DFT results

Task: estimate the LAK on r2SCAN geometries result for a Zn atom (bonded to 4 O; 3.85 Å from the defect) at interstitial H (charge -1; as a hydroxyl; nearest metals Zn at 2.5 Å, In at 2.5 Å, Zn at 2.5 Å, In at 2.9 Å and Zn at 3.1 Å) in amorphous In-Zn-O with In:Zn = 2:1 (remark: such values missed their lab check; a learned potential made the glass; it may ionize in a larger cell; metals trap two of the electrons, and in HSE06 such forms are almost never as stable as charge +1).
Answer: ⁶⁷Zn quadrupole coupling C_Q (eQV_zz/h) 35.6 MHz

Task: estimate the HSE06 on r2SCAN geometries result for a Zn atom (bonded to 4 O; to 5 O without the defect; 2.26 Å from the defect) at an O vacancy (charge 0; the missing O was bonded to 1 Ga and 3 Zn; nearest metals Ga at 1.4 Å, Zn at 1.6 Å, Zn at 2.2 Å, Zn at 2.3 Å and Zn at 3.2 Å) in amorphous Ga-Zn-O with Ga:Zn = 1:2 (remark: such values missed their lab check; a learned potential made the glass).
Answer: ⁶⁷Zn quadrupole coupling C_Q (eQV_zz/h) 15.4 MHz

Q: What does HSE06 on r2SCAN geometries give for a Zn atom (bonded to 4 O; 2.69 Å from the defect) at interstitial H (charge +1; as a hydroxyl; nearest metals Ga at 2.4 Å, Zn at 2.6 Å, Zn at 2.6 Å, Ga at 2.6 Å and Zn at 2.7 Å) in amorphous Ga-Zn-O with Ga:Zn = 1:1 (remark: such values missed their lab check; a learned potential made the glass)?
A: The ⁶⁷Zn quadrupole coupling C_Q (eQV_zz/h) is -13.7 MHz.

Q: What does DFT-r2SCAN give for a Zn atom (bonded to 4 O at 1.99 to 2.10 Å) in amorphous In-Zn-O with In:Zn = 1:2 (defect-free, melt-quenched sample 6) (remark: such values missed their lab check; a learned potential made the glass)?
A: The ⁶⁷Zn quadrupole coupling C_Q (eQV_zz/h) is 15.4 MHz and the asymmetry parameter of the nuclear quadrupole interaction is 0.13.

Task: estimate the HSE06 on r2SCAN geometries result for a Zn atom (bonded to 4 O; 2.74 Å from the defect) at an O vacancy holding two H (charge 0; as two H on metals; the missing O was bonded to 2 In and 2 Zn; nearest metals Zn at 1.8 Å, In at 2.2 Å, In at 2.4 Å, Zn at 2.6 Å and Ga at 3.3 Å) in In-Ga-Zn oxide (amorphous, 1:1:2 metal atomic ratio) (remark: such values missed their lab check; a learned potential made the glass; the sign means little, as η is near 1).
Answer: ⁶⁷Zn quadrupole coupling C_Q (eQV_zz/h) 23.3 MHz

Task: estimate the LAK on r2SCAN geometries result for a Zn atom (bonded to 4 O; 2.92 Å from the defect) at an O vacancy holding one H (charge +1; as H on metal; the missing O was bonded to 5 Zn; nearest metals Zn at 2.1 Å, Zn at 2.1 Å, Zn at 2.4 Å, Zn at 2.4 Å and Zn at 2.8 Å) in amorphous Ga-Zn oxide (Ga:Zn = 1:5) (remark: such values missed their lab check; a learned potential made the glass).
Answer: ⁶⁷Zn quadrupole coupling C_Q (eQV_zz/h) 35.8 MHz

Q: What does DFT-r2SCAN give for a Zn atom (bonded to 4 O at 1.97 to 2.00 Å) in amorphous In-Ga-Zn oxide (In:Ga:Zn = 2:1:3) (defect-free, quenched sample 4) (remark: such values missed their lab check; a learned potential made the glass)?
A: The ⁶⁷Zn quadrupole coupling C_Q (eQV_zz/h) is -9.5 MHz and the asymmetry parameter of the nuclear quadrupole interaction is 0.39.

Q: What does LAK on r2SCAN geometries give for a Zn atom (bonded to 4 O; 2.34 Å from the defect) at interstitial H (charge +1; as a hydroxyl; nearest metals Ga at 2.2 Å, Zn at 2.3 Å, Zn at 2.3 Å, Zn at 2.7 Å and Zn at 2.8 Å) in In-Ga-Zn oxide (amorphous, 1:3:6 metal atomic ratio) (remark: such values missed their lab check; a learned potential made the glass; includes a lasting rearrangement of the glass)?
A: The ⁶⁷Zn quadrupole coupling C_Q (eQV_zz/h) is -15.6 MHz.

Q: What does HSE06 on r2SCAN geometries give for a Zn atom (neighbours O at 1.95, 1.96 and 2.04 Å; H at 1.68 Å; nearest metal Zn at 2.97 Å; 1.68 Å from the defect) at an O vacancy holding two H (charge +2; as one H on metal and a hydroxyl; the missing O was bonded to 2 In and 2 Zn; nearest metals Zn at 1.8 Å, In at 2.4 Å, In at 2.4 Å, Zn at 2.8 Å and Zn at 3.6 Å) in amorphous In-Zn-O with In:Zn = 1:5 (remark: such values missed their lab check; a learned potential made the glass)?
A: The ⁶⁷Zn quadrupole coupling C_Q (eQV_zz/h) is 15.6 MHz and the asymmetry parameter of the nuclear quadrupole interaction is 0.52.

Q: What does HSE06 on r2SCAN geometries give for a Zn atom (neighbours O at 1.96, 2.02, 2.03 and 2.29 Å; H at 1.84 Å; nearest metal Ga at 2.88 Å; 1.77 Å from the defect) at an O vacancy holding one H (charge +1; as H on metal; the missing O was bonded to 1 In, 2 Ga and 1 Zn; nearest metals Ga at 1.8 Å, Zn at 1.8 Å, In at 2.2 Å, Ga at 2.9 Å and In at 3.7 Å) in amorphous In-Ga-Zn oxide (In:Ga:Zn = 2:1:1) (remark: such values missed their lab check; a learned potential made the glass)?
A: The ⁶⁷Zn quadrupole coupling C_Q (eQV_zz/h) is 21.3 MHz and the asymmetry parameter of the nuclear quadrupole interaction is 0.69.

Task: estimate the DFT-r2SCAN result for a Zn atom (bonded to 4 O at 1.91 to 1.98 Å) in amorphous In-Ga-Zn oxide (In:Ga:Zn = 5:1:6) (defect-free, quenched sample 6) (remark: such values missed their lab check; a learned potential made the glass).
Answer: ⁶⁷Zn quadrupole coupling C_Q (eQV_zz/h) -7.9 MHz and asymmetry parameter of the nuclear quadrupole interaction 0.29

Q: What does DFT-r2SCAN give for a Zn atom (bonded to 4 O and 1 H; to 5 O without the defect; 2.13 Å from the defect) at interstitial H (charge -1; as H on metal; nearest metals Zn at 1.5 Å, Zn at 1.8 Å, Zn at 2.1 Å, Zn at 2.7 Å and Zn at 3.1 Å) in amorphous In-Zn-O with In:Zn = 1:3 (remark: such values missed their lab check; a learned potential made the glass; usually not the lowest form at this charge; the sign means little, as η is near 1)?
A: The ⁶⁷Zn quadrupole coupling C_Q (eQV_zz/h) is 24.6 MHz and the asymmetry parameter of the nuclear quadrupole interaction is 0.92.

Task: estimate the HSE06 on r2SCAN geometries result for a Zn atom (bonded to 4 O at 1.91 to 2.15 Å) in amorphous In-Zn-O with In:Zn = 5:1 (defect-free, melt-quenched sample 6) (remark: such values missed their lab check; a learned potential made the glass).
Answer: ⁶⁷Zn quadrupole coupling C_Q (eQV_zz/h) 21.8 MHz

Task: estimate the LAK on r2SCAN geometries result for a Zn atom (bonded to 4 O; 3.89 Å from the defect) at an O vacancy holding one H (charge +1; as H on metal; the missing O was bonded to 2 Ga and 1 Zn; nearest metals Ga at 1.6 Å, Zn at 2.4 Å, Ga at 2.4 Å, Ga at 3.1 Å and Ga at 3.1 Å) in amorphous Ga-Zn-O with Ga:Zn = 2:1 (remark: such values missed their lab check; a learned potential made the glass).
Answer: ⁶⁷Zn quadrupole coupling C_Q (eQV_zz/h) 26.4 MHz

Q: What does LAK on r2SCAN geometries give for a Zn atom (bonded to 4 O; 3.04 Å from the defect) at an O vacancy with one H 2.4 Å away (charge -1; as H on metal; the missing O was bonded to 3 Ga; the metals nearest to the vacant site are Ga at 1.4 Å, Zn at 2.0 Å, Ga at 2.3 Å, Zn at 3.0 Å and Ga at 3.2 Å) in amorphous In-Ga-Zn oxide (In:Ga:Zn = 1:2:1) (remark: such values missed their lab check; a learned potential made the glass; metals trap two of the electrons, and in HSE06 such forms are almost never as stable as charge +1)?
A: The ⁶⁷Zn quadrupole coupling C_Q (eQV_zz/h) is -20.1 MHz.